Calculated properties

| Compound | Case | Method | Remark | Mean O 1s binding energy shift in the initial-state approximation, relative to the same atoms without the defect [eV] |
|---|---|---|---|---|
| InGaZnO4 (amorphous, low density, 4.75 g/cm³) | 10 O atoms (those within 4 Å of the defect) at an O vacancy (charge 0; the missing O was bonded to 2 In and 1 Ga; nearest metals In at 1.7 Å, Ga at 1.7 Å, In at 1.8 Å, Zn at 3.4 Å and In at 3.8 Å) | r2SCAN | not checked against measurements; a learned potential made the glass | 0.02 |